crystal  space group  case  functional  remark  result  lab value
orthorhombic Pd$_{5}$Au$_{2}$Cu  Pbam, No. 55  neutral missing Pd atom (V$_{\mathrm{Pd}}$) (site 3 of 3), supercell of 32 atoms  DFT (PBEsol)  -  average DOS within approximately ±0.4 eV of the Fermi level 1.110 states/eV per atom  -
orthorhombic Ti$_{5}$Ir$_{6}$Zn  Immm, No. 71  (001) face, t$_{film}$ = 6.2 Å  HSE06 hybrid DFT  -  calculated VBM–CBM gap 0.00 eV  -
Rb2BaCd2SeS3  Cm  -  AM05  doubtful: it includes the strain energy of another functional's geometry  mixing enthalpy with respect to C2/m Rb$_{2}$BaCd$_{2}$Se$_{4}$ and C2/m Rb$_{2}$BaCd$_{2}$S$_{4}$ 6.356 meV/atom  -
orthorhombic Sc$_{4}$CSeS$_{2}$  Cmmm, No. 65  -  WC  -  average DOS within approximately ±0.4 eV of the Fermi level 0.340 states/eV per atom  -
orthorhombic Mo$_{3}$Pd$_{13}$  Amm2, No. 38  substitutional Pt on the Pd site (Pt$_{\mathrm{Pd}}$) (site 1 of 7), 1 in every 26 substituted  r2SCAN meta-GGA  -  ΔE$_{sub}$ -0.25 eV  -
Fe  R-3m  (0001) surface, 7.7 Å film  r2SCAN meta-GGA  doubtful  specific surface energy -0.62 J/m2  Fe (Im-3m): mean surface energy 2 J/m² (rounded value)
monoclinic CoAl$_{7}$  P2/m, No. 10  -  r2SCAN meta-GGA  -  cell parameter a 4.678 angstrom; lattice parameter b 2.812 angstrom; cell parameter along the c axis 9.049 angstrom  -
tetragonal Ca$_{5}$Mg$_{4}$Y  P4/mmm, No. 123  (110) face, t$_{film}$ = 10.9 Å  DFT-LDA  doubtful  average DOS within approximately ±0.2 eV of the Fermi level 1.123 states/eV per atom  -
ε-TaN  P$\bar{6}$2m, No. 189  substitutional Li on the Ta site (Li$_{\mathrm{Ta}}$) (6-fold site), 1 in every 18 substituted  PET-OMat-S (machine-learned potential)  -  ΔE$_{sub}$ 1.06 eV  -
trigonal NbWS$_{3}$Se  P3m1, No. 156  -  HSE06 hybrid DFT  -  average DOS within approximately ±0.4 eV of the Fermi level 0.322 states/eV per atom  -
SrRhAuGa2  Cmme  Co substituting for Rh, 1 in 6  HSEsol  -  average DOS within approximately ±0.4 eV of the Fermi level 0.314 states/eV per atom  -
hexagonal Mg$_{3}$ZnAl$_{3}$Ge$_{2}$  P$\bar{6}$2m, No. 189  (10$\bar{1}$0) face, t$_{film}$ = 17.5 Å  DFT (PBEsol)  -  average DOS within approximately ±0.2 eV of the Fermi level 0.306 states/eV per atom  -